HSE06 predicts that CaNi₂AlGa [I4̄m2] has a computed E_gap of 0.00 eV.